Calculations on the reaction Ni(CH2CHCH2)(Cp)* → Ni(CH2CHCH)(Cp)* + H* on Ni(111) with r2SCAN+rVV10//rev-vdW-DF2 (remark: the same calculation in rev-vdW-DF2 missed its lab check; the barrier may be too low, as DFT didn't follow the whole path) yield a forward barrier E$_a$,fwd, referenced to the adsorbed reactant of 0.51 eV and a transition-state energy relative to the gas-phase reactant of -0.67 eV.